r2SCAN+rVV10 run on M-phase (P21/c) HfO2 (-111) film with 8 layers of metal ions and vacuum on both sides, equilibrium in-plane lattice, per-area values based on the as-cut area, adsorbate-free (remark: this method missed its lab check) finished: change from the bulk in the spacing between cation layers 1 and 2 (counted from the surface, mean of both faces) = 0.8 %, change from the bulk in the spacing between cation layers 2 and 3 (counted from the surface, mean of both faces) = 0.5 %, change from the bulk in the spacing between cation layers 3 and 4 (counted from the surface, mean of both faces) = 0.4 %, change from the bulk in the spacing between cation layers 4 and 5 (counted from the surface, mean of both faces) = 0.4 %